First-principles data

DFT-LDA gives BaAu (Pnma) (+1.5% uniaxial strain parallel to [010]) a D(E) averaged from about 0.2 eV below to about 0.2 eV above EF of 0.610 states/eV per atom, a strain energy Es of 0.702 meV atom⁻¹ and an axial stress under uniaxial loading (tensile positive) of 0.566 GPa.

optB88-vdW predicts that Mg2In3 (R-3m) (-4.5% biaxial strain in the (11-20) plane, other dimensions held) has a D(E) averaged from about 0.2 eV below to about 0.2 eV above EF of 0.324 states/eV per atom.

HSE06 hybrid DFT predicts that Mo3Ru2Ni (P-6m2) has a D(E) averaged from about 0.2 eV below to about 0.2 eV above EF of 0.594 states/eV per atom, a modulus of rigidity (Hill average) of 111.5 GPa, an E_VRH of 296.4 GPa, a c11 of 443.1 GPa, a c12 of 262.9 GPa and a c13 of 168.4 GPa.

vdW-DF-C09 gives epsilon-Ag3Sn (Pmmn) (+2% equibiaxial strain in (100)) (remark: doubtful) a D(E) averaged from about 0.2 eV below to about 0.2 eV above EF of 0.288 states/eV per atom.

BEEF-vdW gives FeCo5Cd2 (I4/mmm) a D(E) averaged from about 0.2 eV below to about 0.2 eV above EF of 0.956 states/eV per atom, a spin polarization near the Fermi level of -60.82 % and a maximum site-projected spin moment of 2.710 μ_B.

DFT-LDA predicts that ZrScB4 (P6/mmm) has a D(E) averaged from about 0.2 eV below to about 0.2 eV above EF of 0.237 states/eV per atom.

r2SCAN meta-GGA predicts that RbNaLiNiO2 (I-4m2) (in the unit cell of KNaLiNiO2) has a D(E) averaged from about 0.2 eV below to about 0.2 eV above EF of 0.792 states/eV per atom, a spin polarization near the Fermi level of -100 % and a maximum site-projected spin moment of 0.778 μ_B.

LDA+SOC predicts that Ti3Co5Al2 (P4/mmm) has a D(E) averaged from about 0.2 eV below to about 0.2 eV above EF of 0.932 states/eV per atom, a maximum site-projected spin moment of 0.517 μ_B and a maximum absolute local orbital moment of 0.018 μ_B.